DFT results

Formula	Symmetry	Case	Theory	Remark	Result	measured
rock-salt CHf	-	-	WC	-	νH 0.199; longitudinal acoustic velocity (polycrystalline average) 6.310 km/s; transverse sound velocity vt of the polycrystalline aggregate 3.869 km/s; θD from elastic constants 550.5 K	Poisson's ratio = 0.17 (298 K, approximate value), Debye temperature = 552 K (NaCl type, from elastic constants)
monoclinic GeHfN8Sn4	Pm	-	DFT (PBEsol)	-	mean interatomic distance between germanium and its 4 nearest neighbouring atoms 1.917 Å; mean interatomic distance between hafnium and its 4 nearest neighbouring atoms 2.026 Å	-
wurtzite InN	-	(10-10) slab, 6.2 Å thick	r2SCAN meta-GGA	-	calculated VBM–CBM gap 0.78 eV	bulk InN (P63mc): band gap = 0.7 eV (300 K, direct)
orthorhombic HfNi2Sn2Ti	Pmn21	(110) slab, 7.6 Å thick	DFT (PBE)	-	specific surface energy 1.98 J/m^2	-
monoclinic ordered W0.5Mo0.5Ni2	C2/m	(100) slab, 11.4 Å thick	DFT (PBEsol)	-	DOS within ~0.2 eV of EF 0.964 states/eV per atom	-
Si2CGe	R3m	neutral Ge vacancy (site 2 of 2), 32-atom cell	GFN1-xTB (tight binding)	doubtful: the average over energy may be far from the value at the Fermi level itself, and can even change the other way	DOS within ~0.4 eV of EF 0.224 states/eV per atom	-
rhombohedral C2CaO6Zn	R-3	-	r2SCAN meta-GGA	-	largest normal-mode wavenumber at the simulation cell's Brillouin-zone center 1426 cm-1; enthalpy of mixing ΔH_mix from the R-3c end members CaCO3 and ZnCO3 0.544 meV atom⁻¹	-
In5P3As2	Cm	-	DFT (PBE)	-	minimum atomic pair distance r_min 2.582 Å	-
C14 MgZn2	-	(10-10) slab, 13.4 Å thick	r2SCAN meta-GGA	-	specific surface energy 0.89 J/m^2	-
hexagonal Hg2Na	P6/mmm	-	r²SCAN+D4+SOC	doubtful: it includes the strain energy of another functional's geometry	heat of formation -0.28 eV/atom	formation enthalpy = -18.5 kcal/mol
AuIn2	Fm-3m	(111) surface, 7.5 Å film	DFT (PBEsol)	-	specific surface energy 0.65 J/m^2	-
orthorhombic ordered Mg0.25Cd0.75O	Amm2	(010) slab, 12.9 Å thick	DFT (PBEsol)	-	ionization potential 5.56 eV	-